BLYP predicts that monoclinic AuIrLa₂Rh (Pm, No. 6) (remark: doubtful: it includes the strain energy of another functional's geometry) has an energy relative to the composition-weighted average of La₂Rh₂Au and La₂Ir₂Au in their Cmmm forms of -0.873 meV per atom.